{"compound": "orthorhombic CuCoPtNi", "space_group": "Pmmm", "system": "(100) biaxial strain, ε = +1.5%", "method": "DFT-LDA", "net magnetic moment [μB per atom]": 0.65}
{"compound": "TiVO4", "space_group": "P21/c", "method": "DFT (PBEsol)", "net magnetic moment [μB per atom]": 0.17}
{"compound": "rhombohedral RuBiFe2O6", "space_group": "R3", "system": "under 3 GPa", "method": "hybrid DFT (HSE06)", "net magnetic moment [μB per atom]": 0.10}
{"compound": "rhombohedral vanadium monoxide", "space_group": "R-3m", "method": "PBEsol+U", "net magnetic moment [μB per atom]": 0.00}